First-principles data

## hydrogenated amorphous SiC with 42 atomic percent hydrogen (simulated as Si₄₀C₄₄H₆₀), reaction Si-H + HBr → Si-Br + H2 of one molecule with one Si-H bond, one site selected for low TS energy, d(Si–H) = 1.5 Å, attacked Si with 1 H and 3 C neighbors, leaving H with 1 Si
PBE0-D3(BJ) on r2SCAN+rVV10 geometries results
remark: the glass is a bond-switching model
computed Γ-point band gap of the cell before the molecule is introduced: 4.32 eV
computed supercell band gap at Γ with the unreacted molecule nearby: 4.32 eV
computed E_g (Γ point, TS): 3.56 eV
computed supercell band gap at Γ in the product state: 4.29 eV

## amorphous SiOCN containing 11 atomic percent hydrogen (modeled as Si₄₀O₄₀N₁₈C₁₀H₁₄), reaction Si-N + HBr → Si-Br + H-N of one molecule with one Si-N bond, for one 1.69 Å bond between the attacked Si (bound to 2 O, 2 N) and the leaving N (bound to 1 H, 2 Si, at 117° and 135° to the bond), selected for a low-energy transition state
r2SCAN+rVV10 results
remark: the glass is a bond-switching model; the highest of 2 saddles; the attacked bond doesn't fully break
computed E_g (Γ point, TS): 4.21 eV

## amorphous Hf2Si2O5N2, reaction Hf-O + HBr → Hf-Br + H-O of one molecule with one Hf-O bond, at one 1.97 Å bond picked as typical, with the attacked Hf bonded to 4 O and 2 N, and the leaving O to 2 Hf at an angle of 132° to the bond
PBE0-D3(BJ) on r2SCAN+rVV10 geometries results
remark: a learned potential made the glass; the molecule falls apart with no barrier; the attacked bond doesn't fully break
computed supercell band gap at Γ in the product state: 4.98 eV

## glassy MgAl₂O₄, reaction Mg-O + HF → Mg-F + H-O of one molecule with one Mg-O bond, one scissile bond of 1.96 Å picked for a low-energy TS, attacked Mg centre bearing 5 O, departing O bearing 2 Al and 1 Mg at 109° and 133° to the scissile bond
r2SCAN+rVV10 results
remark: a learned potential made the glass
computed Γ-point band gap of the cell before the molecule is introduced: 4.19 eV
computed supercell band gap at Γ with the unreacted molecule nearby: 4.31 eV

## amorphous Zn2SiO4, reaction Zn-O + HF → Zn-F + H-O of one molecule with one Zn-O bond, at one 2.04 Å bond picked for a low transition state, with the attacked Zn bonded to 5 O, and the leaving O to 1 Si and 2 Zn at angles of 104° and 125° to the bond
PBE0-D3(BJ) on r2SCAN+rVV10 geometries results
remark: a learned potential made the glass; the molecule falls apart with no barrier
computed supercell band gap at Γ in the product state: 4.85 eV

## glassy LaAlO₃, reaction Al-O + H2 → Al-H + H-O of one molecule with one Al-O bond, at one 1.76 Å bond of the attacked AlO4 unit, selected for low transition-state energy, the leaving O bound to 1 Al and 3 La at 84°, 123° and 131° from the bond
PBE0-D3(BJ) on r2SCAN+rVV10 geometries results
remark: a learned potential made the glass; the attacked bond doesn't fully break; a higher saddle may lie on the way
computed E_g (Γ point, TS): 5.77 eV

## glassy GeS₂, reaction Ge-S + H2 → Ge-H + H-S of one molecule with one Ge-S bond, attack on the Ge of an GeS4 unit at one 2.25 Å bond chosen for a low saddle point, leaving S shared by 2 Ge with a bridging angle of 104°
PBE0-D3(BJ) on r2SCAN+rVV10 geometries results
remark: a learned potential made the glass; the molecule is no longer intact at the start
computed supercell band gap at Γ with the unreacted molecule nearby: 2.63 eV

## amorphous SiO_x network with stoichiometry x = 1.75 (represented by Si₄₀O₇₀), reaction Si-Si + HCl → Si-Cl + H-Si of one molecule with one Si-Si bond, scission of a representative 2.29 Å Si–Si bond, attacked end attached to 3 O and 1 Si, leaving end to 3 O and 1 Si at 108°, 109° and 111° relative to the scissile bond
r2SCAN+rVV10 results
remark: the glass is a bond-switching model
computed Γ-point band gap of the cell before the molecule is introduced: 4.66 eV
computed supercell band gap at Γ with the unreacted molecule nearby: 4.68 eV
computed E_g (Γ point, TS): 3.84 eV
computed supercell band gap at Γ in the product state: 4.80 eV

## glassy AlN, reaction Al-N + CH3OH → Al-OCH3 + H-N of one molecule with one Al-N bond, for a single typical 1.92 Å bond, target Al 4-fold coordinated by N, leaving N 4-fold by Al at 102°, 106° and 124° to the bond
PBE0-D3(BJ) on r2SCAN+rVV10 geometries results
remark: a learned potential made the glass
computed Γ-point band gap of the cell before the molecule is introduced: 4.45 eV

## SiO₂ (amorphous, Si:OH = 6:1, model formula Si₃₆O₇₅H₆), reaction Si-OH + H2S → Si-SH + H2O of one molecule with one Si-OH bond, at one typical 1.62 Å bond of the attacked SiO4 unit, leaving O attached to 1 H and 1 Si, its other bond at 114° to this one
PBE0-D3(BJ) on r2SCAN+rVV10 geometries results
remark: the glass is a bond-switching model
computed Γ-point band gap of the cell before the molecule is introduced: 8.18 eV
computed supercell band gap at Γ with the unreacted molecule nearby: 6.54 eV
computed supercell band gap at Γ in the product state: 6.53 eV